Calculated properties

Q: What does rev-vdW-DF2 give for H migration (outward) at NiAl(100) (Al termination) (hydrogen at 1.5 atoms/nm², resurfacing from the most favorable site at most 2.15 Å deep to the most favorable surface site) (remark: not checked against measurements)?
A: The overall barrier (without zero-point energy) is 0.09 eV, the zero-point correction to the barrier is -0.02 eV and the rate prefactor (300 °C) is 8.8e+12 s⁻¹.